With r²SCAN, we obtain for KLiZnTe2 in I-4m2 (remark: without LO-TO splitting) a highest zone-center phonon frequency of 343 cm⁻¹.
Calculations on Fe1 Hf1 Mn1 Si2 in I-4m2, tetragonal with GGA-PBEsol (remark: without LO-TO splitting) yield a highest zone-center phonon frequency of 503 cm⁻¹.
Calculations on Br1 Cl1 F1 H3 Si1 in Pnma, orthorhombic with PET-MAD-S 1.6+D3(BJ) (machine-learned potential) (remark: without LO-TO splitting) yield a highest zone-center phonon frequency of 2314 cm⁻¹.
Calculations on Co1 Mn7 in I4/mmm, tetragonal with SevenNet-0 (machine-learned potential) (remark: without LO-TO splitting) yield a highest zone-center phonon frequency of 287 cm⁻¹.
With SevenNet-0 (machine-learned potential), we obtain for Al1 Co2 Mo2 in Immm, orthorhombic (remark: without LO-TO splitting) a highest zone-center phonon frequency of 384 cm⁻¹.
Calculations on Cs3 Nb1 Se2 Te2 in Fmm2, orthorhombic with PET-OMat-S (machine-learned potential) (remark: without LO-TO splitting) yield a highest zone-center phonon frequency of 313 cm⁻¹.
With PET-OMat-S (machine-learned potential), we obtain for Ga1 O3 Sb1 in Pnma, orthorhombic (remark: without LO-TO splitting) a highest zone-center phonon frequency of 552 cm⁻¹.
Calculations on Al4 Ga1 Rh1 Sc1 in P4/mmm, tetragonal with HSE (remark: without LO-TO splitting) yield a highest zone-center phonon frequency of 364 cm⁻¹.
With r²SCAN, we obtain for hcp Lu (+0.75% uniaxial strain along [11-20]) (remark: without LO-TO splitting) a highest zone-center phonon frequency of 128 cm⁻¹.
With rev-vdW-DF2, we obtain for F6 Mo1 in Im-3m, cubic (at 6 GPa) (remark: without LO-TO splitting) a highest zone-center phonon frequency of 791 cm⁻¹.
Calculations on As1 Fe1 Mn2 in F-43m, cubic with PET-OMat-S (machine-learned potential) (remark: without LO-TO splitting) yield a highest zone-center phonon frequency of 260 cm⁻¹.
Calculations on TiPt6Sn in P4/mmm with GGA-PBEsol (remark: without LO-TO splitting) yield a highest zone-center phonon frequency of 237 cm⁻¹.
Calculations on Ag1 Br6 Cs2 Cu1 in I4/mmm, tetragonal with GGA-PBEsol (remark: without LO-TO splitting) yield a highest zone-center phonon frequency of 249 cm⁻¹.
Calculations on Co1 Ga1 Nb1 Ru1 in F-43m, cubic with PET-OMat-S (machine-learned potential) (remark: without LO-TO splitting) yield a highest zone-center phonon frequency of 199 cm⁻¹.
With GGA-PBEsol, we obtain for Ba3SrSn2O6 in P-3m1 (remark: without LO-TO splitting) a highest zone-center phonon frequency of 666 cm⁻¹.
Calculations on C4H12Cl2CoN20 in P4nc, tetragonal (at 8 GPa) with GGA-PBEsol (remark: without LO-TO splitting) yield a highest zone-center phonon frequency of 3437 cm⁻¹.